DFT results

Calculations on an Al atom occupying a Ni lattice site (Al(Ni)) (site 2 of 2) in TiWNi₂Si₂ (P2₁/m, No. 11) (substituted fraction x = 1/8) with PET-OMat-S (machine-learned potential) yield a substitution energy E_sub of 1.0 eV.

With DFT (r2SCAN), we obtain for Au₇Zn₂Ga₂(0 1 0) surface (Imm2, No. 44) (slab thickness = 18.5 Å) a workfunction of 4.7 eV.

Calculations on a neutral Sb vacancy (site 3 of 4) in In3Al2AsSb4 (Imm2) (30-atom cell) with hybrid DFT (HSE06) (remark: doubtful: a missing or small moment may come from starting with too little spin, or none) yield a calculated largest spacing between adjacent energy levels near the Fermi level of 0.210 eV, a calculated energy gap between occupied and unoccupied states of 0.000 eV, a net spin magnetization integrated over the cell of 0.000 μB and a maximum local spin moment of 0.000 μB.

Calculations on neutral Mo on the Cu site (Mo(Cu)) in Cu₂MoTe₄ (I4̄, No. 82) (35-atom simulation cell, with respect to the elemental phases) with MACE-MPA-0 (machine-learned potential) (remark: doubtful: it includes the strain energy of another functional's geometry) yield an E_form of 0.8 eV.